First-principles data

ZrBr2 in P6_3/mmc, temperature: 300 by r2SCAN+rVV10 => LTC in the direction of easiest heat flow at room temperature from the phonon Boltzmann equation at the r2SCAN level 21.41 W/(m·K), lattice contribution to the thermal conductivity at room temperature (directional average, single isotope per element, r2SCAN + BTE) 15.14 W/(m·K), four-phonon contribution to the total scattering rate of heat-carrying phonons at room temperature (BTE, r2SCAN) 4.5 %, phonon mean free path at which the normalized cumulative κ_L reaches 0.5 (BTE with r2SCAN, T = 300 K) 73.2 nm, phononic thermal conductivity κ_ph parallel to the crystallographic a axis at room temperature from the BTE at the r2SCAN level 21.41 W/(m·K), lattice contribution to the thermal conductivity along b at room temperature (Boltzmann transport, r2SCAN meta-GGA) 21.41 W/(m·K)
RuS in P63/mmc by DFT (r2SCAN) => net magnetization 0.0 μB per atom
(111) Li8Cu3HgGe4 surface in P-43m, alternative termination by r2SCAN+rVV10 => surface formation energy 1.0 J m⁻²
(10-1) Ac2O3 surface in C2/m by DFT (r2SCAN) => ionisation energy 4.7 eV